1. AlTe (aluminum monotelluride) in R3m, #160, at 3 GPa: PBEsol on HSE06 bands with spin–orbit coupling electron mobility at 300 K (mean over directions) 268.8 cm²/(V s), electron mobility at 300 K (in the basal plane) 259.6 cm²/(V s), electron mobility at 300 K (along c) 287.1 cm²/(V s), hole mobility at 300 K (mean over directions) 407.7 cm²/(V s), hole mobility at 300 K (in the basal plane) 207.1 cm²/(V s), hole mobility at 300 K (along c) 809.0 cm²/(V s)
2. rutile tin dioxide in P42/mnm, #136, +3.6% biaxial strain in the (110) plane: PBEsol on HSE06 bands with spin–orbit coupling electron mobility at 300 K (mean over directions) 456.2 cm²/(V s), electron mobility at 300 K (in the strained plane, on average) 475.8 cm²/(V s), electron mobility at 300 K (normal to the strained plane) 417.1 cm²/(V s); vs experiment: unstrained SnO2 (rutile, P42/mnm): electron mobility 250 cm²/(V s)